First-principles data

PBEsol predicts that Cs3RbHFBr2 (Pm) (remark: doubtful) has a hole mass (harmonic mean over directions) of 1.863 m_e. r2SCAN predicts that Ba2AuCu (R3m) (-1.2% uniaxial strain along [1-100]) has a lowest optical phonon at the zone centre (negative if imaginary) of 45.49 cm⁻¹. PET-MAD-S 1.6 (machine-learned potential) predicts that K2CdSnS4 (I-42m) has a lowest optical phonon at the zone centre (negative if imaginary) of 67.15 cm⁻¹. OFR2 predicts that Ta1 Ti5 (P-1) has a formation energy of 0.07 eV per atom.